Simulation summary

low-density non-crystalline InGaZnO4 (mass density 5.24 g/cm³), O atom (bonded to 3 In and 1 Zn at 1.96 to 2.35 Å), quenched sample no. 3, free of defects; HSE06 on r2SCAN geometries (remark: such values missed their lab check; a learned potential made the glass); quadrupole coupling C_Q of ¹⁷O 3.04 MHz